Simulation summary

formula, symmetry, case, functional, remark, result
amorphous Si3N4 surface terminated with 4.3 NH2 and 4.3 NH groups per nm², -, "band of the Hf-N stretch of N bonded to two C and Hf (mixed with the torsion of CH3 bonded to N; one mode per cell) at the reacting site after the step N-H* + Hf(NMe2)4 → N-Hf(NMe2)3* + HNMe2, A_cell = 1.2 nm²", GGA-PBEsol, "such values missed their lab check in r2SCAN+rVV10; one small patch, and a learned potential made the glass; the product may have lower forms; less sure, as it couples to atoms that were held", harmonic wavenumber 286 cm-1
wurtzite gallium(III) nitride, P6_3mc, "scandium-nitrogen pair (Sc_Ga–N_i), charge 0, C1 but nearly Cs symmetry, local vibrational mode: the 3rd highest of 3, in a phonon gap", HSE06 at r²SCAN's lattice, "its lab check passed, but had no case like this", harmonic wavenumber 401 cm-1
α-cristobalite SiO2(101) with 4.9 single silanols per nm², -, "band of the O-H stretch of hydrogen-bonded OH bonded to Si (one mode per cell) at the reacting site before the step O-MoOCl3* + NH3 → O-MoOCl2(NH2)* + HCl (earlier: MoOCl4 binds at O-H and loses Cl as HCl), 1.6 nm² cell", r²SCAN+rVV10, such values missed their lab check in r2SCAN+rVV10, harmonic wavenumber 3672 cm-1; harmonic wavenumber with D in place of H 2674 cm-1
amorphous InGaZnO4 with 6.9 OH per nm², -, "band of the bend of OH bonded to Ga and In (the lower in wavenumber of 2 such; one mode per cell) at the reacting site after the step O-GaMe2* + H2O → O-GaMe(OH)* + CH4 (earlier: GaMe3 binds at O-H and loses Me as CH4), 1.2 nm² cell", GGA-PBEsol, "such values missed their lab check in r2SCAN+rVV10; one small patch, and a learned potential made the glass; the product may have lower forms", harmonic wavenumber 788 cm-1
bare molybdenum (110) substrate, -, "gain peak (mostly the antisymmetric C-H stretch of CH3 bonded to Al) in the infrared difference spectrum (after less before, reacting groups only, field normal to the surface, 20 cm-1 line width) of the step AlHMe2 → AlMe2* + H*, A_cell = 1.1 nm²", r²SCAN+rVV10, such values missed their lab check in r2SCAN+rVV10; the product may have lower forms, harmonic wavenumber 3094 cm-1
"HfO2(-111) (monoclinic, hydroxylated, terminal OH 2.3/nm², bridging OH 2.3/nm²)", -, "band of the Hf-O stretch of OH bonded to Hf and Zn (one mode per cell) at the reacting site after the step O-H* + ZnEt2 → O-ZnEt* + C2H6, A_cell = 1.3 nm²", GGA-PBEsol, such values missed their lab check in r2SCAN+rVV10; the product may have lower forms, harmonic wavenumber 468 cm-1
bare ruthenium (0001) substrate, -, "band of the antisymmetric N-C stretch of CH3 bonded to N (mixed with the rock of CH3 bonded to N; the 2nd highest in wavenumber of 3 such; one mode per cell) at the reacting site after the step Ti(NMe2)4 → Ti(NMe2)3* + NMe2*, A_cell = 1.0 nm²", r²SCAN+rVV10, such values missed their lab check in r2SCAN+rVV10; the product may have lower forms, harmonic wavenumber 1128 cm-1
clean p(2×2)-reconstructed Ge(100) surface with asymmetric dimers, -, "band of the symmetric N-C stretch of CH3 bonded to N (the lower in wavenumber of 2 such; one mode per cell) at the reacting site after the step Hf(NMe2)4 → Hf(NMe2)3* + NMe2*, A_cell = 1.3 nm²", GGA-PBEsol, another conformer than in r2SCAN+rVV10; the product may have lower forms, harmonic wavenumber 902 cm-1
hydroxylated α-Al2O3(0001) with a bridging OH density of 15.3 nm⁻², -, "band of the rock of CH3 bonded to Si (mixed with the bend of OH bonded to two Al; the highest in wavenumber of 3 such; 3 modes per cell) at the reacting site before the step O-SiMe3* + ZnEt2 → O-ZnEt* + SiMe3Et (earlier: SiMe3(NMe2) binds at O-H and loses NMe2 as HNMe2), A_cell = 1.4 nm²", GGA-PBEsol, such values missed their lab check in r2SCAN+rVV10, harmonic wavenumber (intensity-weighted mean) 803 cm-1
4H-silicon carbide, -, "gallium-magnesium pair (GaSi–MgSi), 4H polytype, charge -1, Cs symmetry, local vibrational mode: the highest of 3, mostly of atoms other than the defect's Mg, in a phonon gap", RPBE at r²SCAN's lattice, "its lab check passed, but had no case like this; the ground state's spin is unsure", harmonic wavenumber 688 cm-1
bare rhodium (111) substrate, -, "band of the up-and-down vibration of H bonded to three Rh (one mode per cell) at the reacting site before the step F* + H* → HF (earlier: HF dissociates at a bond to H), A_cell = 1.0 nm²", GGA-PBEsol, such values missed their lab check in r2SCAN+rVV10, harmonic wavenumber 1134 cm-1
adsorbate-free rutile TiO2(110), -, "band of the Mo-O stretch of O bonded to Mo and Ti (mixed with the symmetric Mo-O stretch of O bonded to Mo and two Ti; one mode per cell) at the reacting site after the step MoO2Cl2 → MoO2Cl* + Cl*, A_cell = 1.1 nm²", rev-vdW-DF2, such values missed their lab check in r2SCAN+rVV10; the product may have lower forms, harmonic wavenumber 743 cm-1
zinc-blende gallium(III) phosphide, -, "cadmium-nitrogen pair (CdGa–NP), charge -1, C3v symmetry, local vibrational mode: the highest of 2, 2-fold degenerate", HSE06 at r²SCAN's lattice, -, "harmonic wavenumber (64-site cell, one k-point) 554 cm-1"
magnesia, Fm-3m, "boron-lithium pair (BMg–LiMg), charge 0, Cs symmetry, local vibrational mode: the 2nd highest of 4", r²SCAN, "its lab check passed, but had no case like this", harmonic wavenumber 1091 cm-1; harmonic wavenumber (¹⁰B in place of ¹¹B at the defect's B) 1130 cm-1
tungstenite (tungsten disulphide), P6_3/mmc, "carbon-vacancy pair (CS–VW), 2H polytype, at the measured lattice, charge -2, C1 symmetry, local vibrational mode: the 4th highest of 4, mostly of atoms other than the defect's C, in a phonon gap", r²SCAN, "its lab check passed, but had no case like this", harmonic wavenumber 284 cm-1; harmonic wavenumber (¹³C in place of ¹²C at the defect's C) 284 cm-1
hydroxylated m-ZrO2(001) with 7.5 bridging OH/nm², -, "band of the antisymmetric Zr-O stretch of OH bonded to two Zr (2 modes per cell) at the reacting site after the step O-H* + MoO2Cl2 → O-MoO2Cl* + HCl, A_cell = 1.1 nm²", rev-vdW-DF2, "such values missed their lab check in r2SCAN+rVV10; the product may have lower forms; less sure, as it couples to atoms that were held", harmonic wavenumber (intensity-weighted mean) 509 cm-1
wurtzite AlN, P63mc, "Sc on Al's site next to interstitial N, charge -1, Cs symmetry, local vibrational mode: the 2nd highest of 2, mainly a stretch of Al-N", PBEsol at r²SCAN's lattice, may lie within the host's longitudinal optical band, harmonic wavenumber 885 cm-1
ordered Hf0.5Zr0.5O2, Pc, "nitrogen-tungsten pair (NO–WHf), polar orthorhombic phase, Hf and Zr in alternate (001) planes, charge 0, at a 3-fold site of O, C1 symmetry, local vibrational mode: the only one, mainly a stretch of W-N", HSE06 at r²SCAN's lattice, "its lab check passed, but had no case like this", harmonic wavenumber 991 cm-1
cubic indium(III) phosphide, F-43m, "phosphorus self-interstitial (P_i), charge +3, Td symmetry, local vibrational mode: the highest of 2 found about its light atoms, 3-fold degenerate, in a phonon gap", PBEsol at r²SCAN's lattice, "its lab check passed, but had no case like this; further local modes may be missing; may depend on the cell's size and k-points", harmonic wavenumber 268 cm-1
ZB gallium(III) arsenide, -, "silicon-vacancy pair (SiAs–VAs), charge +2, Cs symmetry, local vibrational mode: the highest of 3, mainly a stretch of Ga-Si", r²SCAN, -, "harmonic wavenumber 422 cm-1; harmonic wavenumber (64-site cell, one k-point) 424 cm-1; harmonic wavenumber (³⁰Si in place of ²⁸Si at the defect's Si) 411 cm-1"
hexagonal germania, -, "silicon on the germanium site (SiGe), charge 0, C2 symmetry, local vibrational mode: the 3rd highest of 10", HSE06 at r²SCAN's lattice, "its lab check passed, but had no case like this; may lie within the host's longitudinal optical band", harmonic wavenumber 1041 cm-1
clean p(2×2)-reconstructed Si(100) surface with asymmetric dimers, -, "band of the Hf-Cl stretch of Cl bonded to Hf (mixed with the motion of the slab's own bonds; the lower in wavenumber of 2 such; 2 modes per cell) at the reacting site before the step HfCl3* → HfCl2* + Cl* (earlier: HfCl4 dissociates at its bond to Cl), A_cell = 1.2 nm²", r²SCAN+rVV10, "less sure, as it couples to atoms that were held", harmonic wavenumber (intensity-weighted mean) 339 cm-1
bare iridium (111) substrate, -, "band of the in-plane vibration of H bonded to three Ir (the 2nd highest in wavenumber of 3 such; one mode per cell) at the reacting site after the step SiH3* → SiH2* + H* (earlier: SiH4 dissociates at its bond to H), A_cell = 1.0 nm²", r²SCAN+rVV10, "such values missed their lab check in r2SCAN+rVV10; one H had left the Si atom beforehand, which the equation doesn't show; the product may have lower forms", harmonic wavenumber 480 cm-1; harmonic wavenumber with D in place of H 340 cm-1
cubic indium(III) oxide, -, "nitrogen-zinc pair (NO–ZnIn), charge +4, C1 symmetry, local vibrational mode: the 2nd highest of 4 found about its light atoms, mainly a stretch of O-N", RPBE at r²SCAN's lattice, "its lab check passed, but had no case like this; the defect has a further local mode, which wasn't calculated", harmonic wavenumber 1242 cm-1